Task: estimate the DFT-PBE result for hexagonal Ni$_6$MgP$_4$ [P$\bar{6}$m2].
Answer: heat of formation -0.5 eV/atom

Q: What does DFT-PBE give for monoclinic Pb$_2$GeSi [C2/m]?
A: The heat of formation is 0.3 eV/atom.

Task: estimate the vdW-DF-cx result for MgSnO2 [P4mm] (remark: doubtful: it includes the strain energy of another functional's geometry).
Answer: heat of formation -1.8 eV/atom

Task: estimate the PET-OMAD-S (machine-learned potential) result for CdZnTe2 [R3m].
Answer: heat of formation -0.4 eV/atom

Q: What does DFT (LDA) give for monoclinic BaSeS [Cc]?
A: The heat of formation is -1.5 eV/atom.

Task: estimate the MACE-MPA-0 (machine-learned potential) result for monoclinic ZrGe$_3$O$_8$ [P2/m].
Answer: heat of formation -2.2 eV/atom

Q: What does DFT-PBE give for cubic SnTiPb$_2$O$_6$ [Fm$\bar{3}$m] (remark: doubtful: it includes the strain energy of another functional's geometry)?
A: The heat of formation is -1.9 eV/atom.

When CaTiO3 (β) is measured, the formation enthalpy is -1660.6 kJ/mol (298 K).
Task: estimate the DFT-r2SCAN result for cubic CaTiO3 [Pm-3m].
Answer: heat of formation -3.4 eV/atom

Q: What does DFT-PBE give for tetragonal NiPt$_2$Os [P4/mmm] (remark: doubtful: it includes the strain energy of another functional's geometry)?
A: The heat of formation is 0.2 eV/atom.

Q: What does DFT-PBE give for rhombohedral SnPbSeTe [R3m]?
A: The heat of formation is -0.4 eV/atom.

Q: What does SevenNet-l3i5 (machine-learned potential) give for tetragonal PbCsClBr$_2$ [P4/mmm]?
A: The heat of formation is -1.5 eV/atom.

Task: estimate the r2SCAN+rVV10 result for tetragonal CaCs$_2$H$_2$Cl$_2$ [P4/mmm].
Answer: heat of formation -1.5 eV/atom

Q: What does RPBE give for cubic TaTiC$_2$ [Fd$\bar{3}$m] (remark: doubtful: it includes the strain energy of another functional's geometry)?
A: The heat of formation is -0.8 eV/atom.

Q: What does SevenNet-l3i5 (machine-learned potential) give for BaCaZr2O6 [Amm2]?
A: The heat of formation is -3.2 eV/atom.

Task: estimate the PET-OMat-S (machine-learned potential) result for monoclinic SnZn$_3$Pd$_3$Ge [Pm].
Answer: heat of formation -0.3 eV/atom

Task: estimate the PBE+U result for triclinic MnTl$_4$O$_4$ [P$\bar{1}$].
Answer: heat of formation -1.0 eV/atom